Calculated properties

[LDA] Ni3Cu2Co2 (C2/m) (remark: doubtful: it includes the strain energy of another functional's geometry): energy of formation = 0.07 eV per atom
[r²SCAN+D3(BJ)] ordered Al0.25Ga0.75SBr (No. 8), using the AlGa3S4I4 cell parameters: calculated band gap = 2.85 eV